the aqueous cleavage of the Si-Cl bond of Si(SiH3)3-Cl (a cluster model of silicon after a halogen's etch) by OH⁻, 6 further explicit waters, etchant at 1 mol/L, direct path with no adduct by ωB97M-V/C-PCM//B3LYP-D4 (remark: this method missed its lab check) => Gibbs energy change ΔG for forming the prereaction complex from the separated reactants at 25 °C 23.7 kJ/mol, Gibbs free energy of the product complex relative to the separated reactants at 25 °C -84.3 kJ/mol
aqueous Si-N bond scission in Si(NH2)3-NHSi(OH)3 (a cluster representing silicon nitride) by HF in the presence of H3O⁺, associative reaction path, 1 M etchant as a preformed complex, 3 added explicit waters by ωB97M-V/C-PCM//B3LYP-D4 (remark: this method missed its lab check) => Gibbs energy change ΔG for forming the prereaction complex from the separated reactants at 25 °C -50.4 kJ/mol
the aqueous oxidation of the Zn-Te bond of Zn(OH)(H2O)2-TeH (a cluster model of ZnTe) by Br2, 3 further explicit waters, etchant at 1 mol/L, multistep oxidation by PBE0-D3(BJ)/SMD//B3LYP-D4 (remark: this method missed its lab check; includes the metal's uptake of water; the metal may hold too few waters) => Gibbs energy change ΔG for forming the prereaction complex from the separated reactants at 25 °C -1.5 kJ/mol, activation free energy from the separated reactants to the first transition state (Te–Br bond formation) at 25 °C 4.4 kJ/mol, relative free energy of intermediate 1 from the separated reactants, bond intact and no new group except water on the metal, 25 °C -104.1 kJ/mol, ΔG(Int2) relative to separated reactants at 25 °C, with intact bond and no new group except water on the metal following oxidant splitting -136.3 kJ/mol, Gibbs energy of the third intermediate relative to the separated reactants (with the bond whole and no new group other than water on the metal after the oxidant has split, 25 °C) -184.0 kJ/mol
aqueous cleavage of the Si-O bond of Si(OH)3-OPO(OH)2 (a cluster model of phosphosilicate glass) by two HF, associative reaction path, 1 M etchant as a preformed complex, 3 added explicit waters by ωB97M-V/SMD//B3LYP-D4 (remark: this method missed its lab check) => Gibbs energy change ΔG for forming the prereaction complex from the separated reactants at 25 °C -2.2 kJ/mol, ΔG‡(TS1) vs. separated reactants (Si–F formation + H transfer, 25 °C) 26.5 kJ/mol, Gibbs free energy of the intermediate (adduct) relative to the separated reactants at 25 °C -14.9 kJ/mol, G_rel(TS2) at 25 °C (Si–O bond rupture, isolated reactants = 0) 5.1 kJ/mol, Gibbs free energy of the product complex relative to the separated reactants at 25 °C -29.0 kJ/mol
H3O⁺-mediated Zr–O bond hydrolysis in Zr(OH)3–OZr(OH)3 (ZrO2 cluster model) in aqueous solution, hydrolysis reaction, 4 additional explicit waters, etchant concentration 1 mol/L by r²SCAN-D4/SMD//B3LYP-D4 (remark: this method missed its lab check; includes the metal's uptake of water; the metal may hold too few waters; forms with a further bridge, which can be much lower, were left out) => Gibbs energy change ΔG for forming the prereaction complex from the separated reactants at 25 °C -115.5 kJ/mol, activation free energy ΔG‡ for breaking the Zr-O bond at 25 °C (referenced to infinitely separated reactants) -67.6 kJ/mol, Gibbs free energy of the product complex relative to the separated reactants at 25 °C -100.8 kJ/mol
aqueous cleavage of the Si-O bond of SiF-O at a corner of the prism Si6O9, on the edge between its two triangles, whose other corners bear H (a cluster model of SiO2) by OH⁻, with 3 extra explicit water molecules and 1 M etchant, via an associative route by ωB97M-V/C-PCM//B3LYP-D4 (remark: this method missed its lab check) => Gibbs energy change ΔG for forming the prereaction complex from the separated reactants at 25 °C 44.2 kJ/mol, ΔG‡(TS1) vs. separated reactants (Si–O formation + H transfer, 25 °C) 47.5 kJ/mol, Gibbs free energy of the intermediate (adduct) relative to the separated reactants at 25 °C -46.7 kJ/mol, G_rel(TS2) at 25 °C (Si–O bond rupture, isolated reactants = 0) -7.1 kJ/mol, Gibbs free energy of the product complex relative to the separated reactants at 25 °C -46.7 kJ/mol
HF2⁻ attack on the SiH(OH)-SiH2 Si-Si bond of the ring SiH(OH)(SiH2)5 in water (cluster model of amorphous Si), with 3 extra explicit water molecules and 1 M etchant, via an associative route by ωB97M-V/SMD//B3LYP-D4 (remark: this method missed its lab check) => Gibbs energy change ΔG for forming the prereaction complex from the separated reactants at 25 °C 20.2 kJ/mol, Gibbs activation energy ΔG‡ of TS1 measured from the separate reactants (2 H transfers with formation of the Si-F bond, 25 °C) 43.6 kJ/mol, Gibbs free energy at 25 °C of adduct intermediate Int1 referenced to the infinitely separated reactants 32.5 kJ/mol, Gibbs free energy of TS2 (Si–Si bond cleavage) relative to the separated reactants at 25 °C 51.6 kJ/mol, G(INT2) − G(separated reactants) at 25 °C (bond broken, new group on the center) 45.4 kJ/mol, relative free energy of TS3 (3 H transfers, 25 °C, isolated reactants = 0) 49.9 kJ/mol
aq. Br2 oxidation of In(OH)2(H2O)-NH2 (In-N bond, InN cluster model), with 3 extra water molecules treated explicitly, 1 mol L⁻¹ etchant, oxidation via a multistep mechanism by ωB97M-V/SMD//B3LYP-D4 (remark: this method missed its lab check; includes the metal's uptake of water; the metal may hold too few waters) => Gibbs energy change ΔG for forming the prereaction complex from the separated reactants at 25 °C 17.4 kJ/mol, relative free energy of intermediate 1 from the separated reactants, bond intact and no new group except water on the metal, 25 °C -9.8 kJ/mol, Gibbs energy of the third transition state relative to the separated reactants (In-Br forms and In-O breaks, 25 °C) -10.4 kJ/mol, Gibbs energy of the third intermediate relative to the separated reactants (with the bond whole and a new group other than water on the metal after the oxidant has split, 25 °C) -45.7 kJ/mol, fourth transition-state free energy with respect to infinitely separated reactants (indium–nitrogen bond cleavage, 25 °C) -21.4 kJ/mol
oxidation of the Ge-Ge bond in the Ge(GeH3)3-GeH3 cluster (a model for germanium) by H2O2 in the presence of HCl in aqueous medium, 3 additional explicit water molecules, 1 M preassociated etchant, single-step oxidation by ωB97M-V/SMD//B3LYP-D4 (remark: this method missed its lab check) => Gibbs energy change ΔG for forming the prereaction complex from the separated reactants at 25 °C 23.1 kJ/mol, Gibbs free energy of the product complex relative to the separated reactants at 25 °C -328.7 kJ/mol
Si–C bond cleavage by aqueous HF2⁻ in the low-k organosilicate cluster model Si(OH)3-CH3, with 4 extra explicit water molecules and 1 M etchant, via an associative route by ωB97M-V/SMD//B3LYP-D4 (remark: this method missed its lab check) => Gibbs energy change ΔG for forming the prereaction complex from the separated reactants at 25 °C 10.5 kJ/mol, activation free energy from the separated reactants to the first transition state (Si–F bond formation) at 25 °C 65.1 kJ/mol, Gibbs free energy of the intermediate (adduct) relative to the separated reactants at 25 °C 46.7 kJ/mol, ΔG of TS2 vs. separated reactants (Si–C cleavage + H transfer, 25 °C) 153.1 kJ/mol, Gibbs free energy of the product complex relative to the separated reactants at 25 °C -93.7 kJ/mol
H3PO4-assisted hydrolysis of the Si-O bond in the Si(C2H5)(CH3)2-OSiH3 cluster model of a silylated oxide or low-k film, in aqueous solution, extra explicit H2O: 3, etchant: 1 mol/L, pathway: direct, no adduct by PBE0-D3(BJ)/SMD//B3LYP-D4 (remark: this method missed its lab check) => Gibbs energy change ΔG for forming the prereaction complex from the separated reactants at 25 °C 10.3 kJ/mol, ΔG‡ relative to separated reactants (Si-O forming, Si-O breaking, 2 H transfers, 25 °C) 102.2 kJ/mol, Gibbs free energy of the product complex relative to the separated reactants at 25 °C 22.7 kJ/mol
the aqueous cleavage of the Si-O bond of Si(CH3)(OH)2-OSiH3 (a cluster model of a low-k organosilicate) by H3PO4, 2 further explicit waters, etchant at 1 mol/L, associative path by r²SCAN-D4/SMD//B3LYP-D4 (remark: this method missed its lab check) => Gibbs energy change ΔG for forming the prereaction complex from the separated reactants at 25 °C 6.7 kJ/mol, activation free energy from the separated reactants to the first transition state (Si–O bond formation) at 25 °C 64.6 kJ/mol, Gibbs free energy of the intermediate (adduct) relative to the separated reactants at 25 °C 57.3 kJ/mol, Gibbs free energy of TS2 (Si–O bond cleavage with 3 H transfers) relative to the separated reactants at 25 °C 71.9 kJ/mol, Gibbs free energy of the product complex relative to the separated reactants at 25 °C 14.3 kJ/mol
H3O⁺-mediated In–P bond hydrolysis in In(OH)2(H2O)–PH2 (InP cluster model) in aqueous solution, hydrolysis reaction, 2 additional explicit waters, etchant concentration 1 mol/L by PBE0-D3(BJ)/SMD//B3LYP-D4 (remark: this method missed its lab check; includes the metal's uptake of water; the metal may hold too few waters) => Gibbs energy change ΔG for forming the prereaction complex from the separated reactants at 25 °C -41.5 kJ/mol, Gibbs energy of the first transition state relative to the separated reactants, 3 H transfers, 25 °C 30.6 kJ/mol, Gibbs free energy of the intermediate (bond intact, no new ligand other than water on the metal) relative to the separated reactants at 25 °C -5.5 kJ/mol, G_rel(TS2) at 25 °C (In–P bond rupture, isolated reactants = 0) 12.5 kJ/mol, Gibbs free energy of the product complex relative to the separated reactants at 25 °C -2.0 kJ/mol
the aqueous cleavage of the Al-N bond of Al(OH)F(H2O)-NHAl(OH)2(H2O) (a cluster model of AlN) by OH⁻, 3 further explicit waters, etchant at 1 mol/L, hydrolysis by ωB97M-V/C-PCM//B3LYP-D4 (remark: this method missed its lab check; includes the metal's uptake of water; the metal may hold too few waters; forms with a further bridge, which can be much lower, were left out) => Gibbs energy change ΔG for forming the prereaction complex from the separated reactants at 25 °C -68.5 kJ/mol, activation free energy ΔG‡ for breaking the Al-N bond at 25 °C (referenced to infinitely separated reactants) -33.6 kJ/mol, Gibbs free energy of the product complex relative to the separated reactants at 25 °C -115.5 kJ/mol
Si(OH)2-Si + H2SO5 reaction (aqueous Si-Si oxidation, Si(100) modeled as an edge of the H-terminated Si10 cage), 3 additional explicit water molecules, 1 M preassociated etchant, stepwise oxidation by LC-ωPBE-D3(BJ)/SMD//B3LYP-D4 (remark: this method missed its lab check) => Gibbs energy change ΔG for forming the prereaction complex from the separated reactants at 25 °C 14.9 kJ/mol, ΔG‡(TS1) vs. separated reactants (Si–O formation + H transfer, 25 °C) 75.8 kJ/mol, Gibbs free energy of the intermediate (adduct) relative to the separated reactants at 25 °C 47.3 kJ/mol, G(TS2) − G(separated reactants) at 25 °C (TS2: Si–O formation, Si–Si and O–O cleavage, 2 H transfers) 95.6 kJ/mol, Gibbs free energy of the product complex relative to the separated reactants at 25 °C -501.1 kJ/mol
Si-Si bond rupture of Si(OH)-Si under attack by HF2⁻ (with NH4⁺) in aqueous solution, at a corner of a ten-atom cage of silicon with H caps, as on a (111) face (cluster model), associative reaction path, 1 M etchant as a preformed complex, 3 added explicit waters by ωB97M-V/C-PCM//B3LYP-D4 (remark: this method missed its lab check) => Gibbs energy change ΔG for forming the prereaction complex from the separated reactants at 25 °C 19.2 kJ/mol, activation free energy from the separated reactants to the first transition state (Si–F bond formation) at 25 °C 57.4 kJ/mol, Gibbs free energy at 25 °C of adduct intermediate Int1 referenced to the infinitely separated reactants 46.5 kJ/mol, G(INT2) − G(separated reactants) at 25 °C (bond broken, new group on the center) 61.3 kJ/mol, relative free energy of TS3 (2 H transfers, 25 °C, isolated reactants = 0) 77.6 kJ/mol, Gibbs free energy of the product complex relative to the separated reactants at 25 °C -54.0 kJ/mol
aqueous Si-O scission with HF2⁻ as the etching species (Si(OSiH3)(OH)2-OSiH3 cluster for SiO2), 1 further explicit water, etchant at 1 mol/L, associative path by ωB97M-V/C-PCM//B3LYP-D4 (remark: this method missed its lab check; with so few waters the separated reactants lie too high, so the etchant seems too reactive) => Gibbs energy change ΔG for forming the prereaction complex from the separated reactants at 25 °C 7.6 kJ/mol, activation free energy from the separated reactants to the first transition state (Si–F bond formation) at 25 °C 40.0 kJ/mol, Gibbs free energy of the intermediate (adduct) relative to the separated reactants at 25 °C 27.7 kJ/mol, ΔG(TS2, Si–O cleavage + H transfer) vs. separated reactants at 25 °C 40.5 kJ/mol, Gibbs free energy of the product complex relative to the separated reactants at 25 °C 13.6 kJ/mol